Crystal; Case; Method; Remark; Total spin population on the As atoms [electrons]; Total spin population on the Ga atoms [electrons]; Total spin population on the N atoms [electrons]; Total spin population on the Sn atoms [electrons]
gallium arsenide (GaAs); Sn_Ga-N_As, charge state 0, total spin 1/2, approximate point group C3v; PBEsol on HSE06 geometries; a mean over unlike nuclei or directions; 0.42; 0.25; 0.17; 0.16